DFT results

At the ωB97X-D3(BJ) level, gaseous WHCl (name: chlorohydridotungsten) shows a W-H distance of 1.723 Å, a W-Cl distance of 2.266 Å and a Cl-W-H angle of 121 degrees.
At the PBE0-D3(BJ) on r2SCAN+rVV10 geometries level, one He atom in vitreous Si3N4 (guest in the most stable position of one cell, its centre 2.7 Å from the nearest atom of the empty glass, nearest guest–host pair He–N at 2.71 Å) (remark: not checked against measurements; a learned potential made the glass) shows a solution energy (from the free gas, negative if bound) of 0.06 eV.
According to PBEsol ΔSCF on r2SCAN geometries, Sb_Zn in wurtzite zinc oxide (charge +1, atom: Sb with 4 O at 2.04 to 2.13 Å, part of the defect) (remark: such values missed their lab check, which had only other elements; less sure, as charge may have moved towards the hole) has a core-level Sb 3d binding-energy shift (relative to Sb on Zn's site at charge +3) of -1.63 eV.
At the r2SCAN+rVV10//rev-vdW-DF2 level, AlH2(Me-amd) adsorbed on the Al/Co-terminated (110) surface of CoAl (Me-amd: N,N'-dimethylacetamidinate) (remark: the same calculation in rev-vdW-DF2 missed its lab check on binding energies; the slab's lower magnetic state isn't used) shows a harmonic free energy of adsorption at 10 Pa (200 °C) of -2.90 eV, a harmonic free energy of adsorption at 10 Pa (300 °C) of -2.63 eV and a harmonic free energy of adsorption at 10 Pa (400 °C) of -2.36 eV.
According to HSE06-D3(BJ)//r2SCAN+rVV10, the reaction Si2H6(g) → SiH3* + SiH3* (dissociative adsorption; SiH3 goes to the Si atom and SiH3 to the Ge atom) at the two atoms of one dimer (bare Si and bare Ge) on otherwise H-terminated Si0.75Ge0.25(001)-(2×1), coherently strained to Si (−1.0% strain) (in-plane supercell area 2.36 nm²) (remark: r2SCAN+rVV10 missed its lab check on barriers; one random arrangement of the alloy) has an activation barrier (from the adsorbed state) of 0.72 eV, a transition-state energy (relative to the separated reactants) of 0.07 eV, a reverse barrier of 2.66 eV and an overall barrier (largest rise from any state to a later one) of 0.72 eV.
According to DD-PBE0 on HSE06 geometries, Mo_Hf in monoclinic hafnium oxide (charge -3, spin 1/2, about C1 symmetry, nucleus: Hf with 7 O at 1.99 to 2.29 Å, 3.89 Å from the atom with the most spin) (remark: this charge is never the stable one) has a net spin on the atom (in its Voronoi cell) of 0.002 electrons.
According to r2SCAN+rVV10, SiMe3(NHSiMe3) adsorbed on amorphous SiO2 with 4.1 Si-CH3 per nm² (intact molecule, surface coverage 0.69 nm^-2) (remark: one small patch, and a learned potential made the glass) has a shortest nonbonded distance from adsorbate H to surface O of 2.33 Å.
According to r2SCAN meta-GGA, an O atom (bonded to 1 In and 3 Ga; 3.76 Å from the defect) at an O vacancy holding one H (charge +1; as H on metal; the missing O was bonded to 1 In, 1 Ga and 1 Zn; nearest metals Ga at 2.0 Å, In at 2.1 Å, Zn at 2.7 Å, In at 3.1 Å and Ga at 3.4 Å) in amorphous InGaZnO4 (cooled at 270 K/ps) (remark: such values missed their lab check; a learned potential made the glass) has a quadrupole coupling C_Q of ¹⁷O of 2.21 MHz and a field-gradient asymmetry η of 0.71.